HgZnMg2STe3 (Pmm2, no. 25), +1% biaxial strain in (001), no Poisson relaxation by DFT (r2SCAN) -> calculated smallest valence-to-conduction band gap at the same k-point 1.075 eV
ScGa2InN4 (P-42m, no. 111) by DFT (PBE) -> formation energy from the elements -0.55 eV per atom
Sn4S7Se (Pm) by HSE06@PBE -> calculated E_g 1.63 eV
Be12Pt (I4/mmm), +2.25% uniaxial strain along [001] by DFT (PBE) -> N(E) within ~0.4 eV of E_F 0.155 states/eV per atom, elastic strain energy 3.858 meV per atom, stress along the uniaxial loading direction (positive for tension) 6.282 GPa